First-principles data

[r²SCAN-D4//ωB97X-D3(BJ)] gas-phase dissociative electron attachment e⁻ + SH(NMe2) → S(NMe2) + H⁻ (remark: not checked against measurements): minimum energy thermochemically required for the reaction at 0 K = 2.09 eV
[r²SCAN+rVV10] bare (0001) face of ruthenium, inhibitor layer of trimethoxy(propyl)silane (bound by Si(nPr)(OMe)3 → SiC6H15O3* + ½ H2), surface cell area 1.57 nm², 0.6 molecules nm⁻²: work function φ = 3.87 eV